| formula | symmetry | method | result |
|---|---|---|---|
| LaNiZn2Ga | P4/mmm | r²SCAN | ⟨ε_2^inter⟩ (800–2500 nm) 24 |
| Sr₂Ga₂SiO₇ | P2₁, No. 4 | r²SCAN | EFG tensor eigenvalue V_zz for Si -2.78 ×10²¹ V/m²; EFG asymmetry (Si) 0.11 |
| Ba2CuPoO6 | Fm-3m | r²SCAN | size of the spin moment per copper atom with spin-orbit interaction included 0.75 Bohr magnetons; total spin magnetization with SOC 1.14 μB per formula unit |
| Rb₂Yb₂SbP | P4mm, No. 99 | r2SCAN+rVV10 | d_NN(Yb–P) 2.86 Å; d_NN(Yb–Sb) 3.10 Å; d_NN(Rb–Sb) 3.57 Å; d_NN(Rb–P) 3.69 Å |
| W₂Rh₃Pt₃ | Pm, No. 6 | r²SCAN | d_NN(Rh–Pt) 2.69 Å; d_NN(W–Rh) 2.69 Å; d_NN(Pt–Pt) 2.71 Å |
| LaCuZr₂N₄ | Cmcm, No. 63 | r²SCAN | ratio of bulk to shear moduli (K/G) 1.71; longitudinal sound velocity 7.04 km s⁻¹; sound velocity v_T (shear mode) 4.04 km s⁻¹; mean sound velocity v_m 4.48 km s⁻¹; θ_Debye 569 K; κ_ph,min 1.5 W m-1 K-1 |
| Lu2NiSn6 | Cmmm | r²SCAN | bare plasma frequency ω_pl 4.69 eV; Fermi velocity v_F (rms) 8.10 ×10⁵ m/s; ρλ 18.9 ×10⁻¹⁶ Ω m²; smallest intraband plasma frequency 2.94 eV; Drude plasma energy (maximum over directions) 5.65 eV; electrical resistivity times electron mean free path (ρ·λ) for transport along the best axis 13.3 ×10⁻¹⁶ Ω m² |
| Mo₅Pt₃ | Cmmm, No. 65 | r²SCAN | unscreened free-carrier plasma energy ħω_p 4.99 eV; minimum unscreened ħω_p over polarizations 4.29 eV; quasi-static Q_LSPR (−ε_1/ε_2) at 633 nm 0.21; opaque-surface solar absorptance α_sol 31 %; visible transmittance T_vis at a film thickness of 10 nm 13 %; hyperbolic bandwidth 0.00 eV |
| CaCr₃O(PO₄)₃ | P2₁/m, No. 11 | r2SCAN+U | volume per atom 11.7 Å^3/atom |
| RbGa₂P₅O₁₆ | Pc, No. 7 | r²SCAN | ΔE(VB1–VB2) 0.00 eV |
| Au₃Cd₅ | I4/mcm, No. 140 | r²SCAN | shear modulus μ 25.8 GPa; elastic modulus 70.5 GPa; Poisson's ratio 0.37; density 12.1 g/cc; hydrostatic bulk modulus 87.7 GPa; A^U 2.0 |
| Ca₃PtIn₃Sn₂ | P6̄2m, No. 189 | r²SCAN | wavelength of the reflectance dip 420 nm; reflectivity at the bottom of the spectral dip 46 % |